DFT results

rev-vdW-DF2 run on Ti(N(CH3)2)2Cl2 adsorbed on Al-terminated Al3Ti(110) precovered with 7.1 CH3 per nm², slab cell with a surface area of 1.4 nm² (remark: an adsorbed state may be short-lived; the layer has a lower arrangement that the search missed; the layer is metastable) finished: Δφ on adsorption = 0.17 eV, top harmonic vibrational frequency of the adsorbed species = 3031 1/cm